DFT results

the reaction CCCHCO* → CHCC* + CO* on Ru(10-11) was studied in harmonic transition-state theory on rev-vdW-DF2 (remark: this method missed its lab check on barriers), where its 200 °C forward rate constant, log10(k/s⁻¹) equals 8.4, its 300 °C forward rate constant, log10(k/s⁻¹) equals 9.4, its 400 °C forward rate constant, log10(k/s⁻¹) equals 10.1 and its log10 of the backward rate constant in site⁻¹ s⁻¹ at 300 °C and unit coverages equals 0.8.
the dissociation of adsorbed WBr into adsorbed W and Br on Si-terminated tetragonal WSi2(112) was studied in harmonic transition-state theory on rev-vdW-DF2 (remark: this method missed its lab check on barriers), where its 200 °C forward rate constant, log10(k/s⁻¹) equals -0.3, its 300 °C forward rate constant, log10(k/s⁻¹) equals 1.9, its 400 °C forward rate constant, log10(k/s⁻¹) equals 3.5 and its log10 of the backward rate constant in site⁻¹ s⁻¹ at 300 °C and unit coverages equals 10.6.
Within harmonic transition-state theory on r2SCAN+rVV10//rev-vdW-DF2, the reaction MoOBr2* → MoOBr* + Br* on Si-terminated tetragonal MoSi2(112) (remark: the same calculation in rev-vdW-DF2 missed its lab check on barriers; no saddle, as the path falls straight to the products) is found to have a 200 °C forward rate constant, log10(k/s⁻¹) of 12.0, a 300 °C forward rate constant, log10(k/s⁻¹) of 12.1, a 400 °C forward rate constant, log10(k/s⁻¹) of 12.1 and a log10 of the backward rate constant in site⁻¹ s⁻¹ at 300 °C and unit coverages of 6.6.
Within harmonic transition-state theory on RPBE//rev-vdW-DF2, the reaction Ti(N(CH3)2)* → Ti(CH3NCH2)* + H* on Al-terminated γ-TiAl(110) (remark: the barrier may be too low, as DFT didn't follow the whole path) is found to have a 200 °C forward rate constant, log10(k/s⁻¹) of 7.1, a 300 °C forward rate constant, log10(k/s⁻¹) of 8.1, a 400 °C forward rate constant, log10(k/s⁻¹) of 8.8 and a log10 of the backward rate constant in site⁻¹ s⁻¹ at 300 °C and unit coverages of 6.0.